Crystal & Case & Method & Remark & Lasting energy change (of the relaxed slab and whatever left it, at rest, over the untouched slab and the free projectile) [eV] \\
\hline
surface obtained by adding 13.5 F atoms per nm² to pristine Si(100) with tilted dimers in p(2×2) order & one impact of a neutral 50 eV Ar atom, incident at 55° from the normal, on a line that passes 1.98 Å from F 1.0 Å above the top and 0.81 Å from F 0.9 Å above the top, slab at 0 K & r²SCAN+rVV10 on r²SCAN geometries & not checked against measurements; the slab is thin for this impact; one trajectory, not a mean & 7.70 \\